First-principles data

| Crystal | Symmetry | Functional | ΔE$_f$ [eV atom⁻¹] |
|---|---|---|---|
| Fe6SnPb2Si3 | P3m1 | DFT (PBE) | 0.03 |